Simulation summary

rev-vdW-DF2 run on solid Os(cod)(C6H4F2) (C6H4F2 has SMILES Fc1ccc(F)cc1), molecular crystal (space group P212121, 4 formula units/primitive cell), hypothetical packing transplanted from the Ru analogue finished: average Os–C bond length = 2.214 Å, closest intermolecular C···H contact = 2.59 Å, closest intermolecular F···H contact = 2.36 Å, intermolecular d_min(H···H) = 2.11 Å